{"compound": "EuGa2Se4", "space_group": "Fddd", "method": "BLYP", "spin moment per Eu atom [Bohr magnetons]": 6.89}
{"compound": "cadmoselite (CdSe)", "method": "revTPSS", "remark": "without LO-TO splitting", "highest optical phonon frequency at Γ [1/cm]": 178}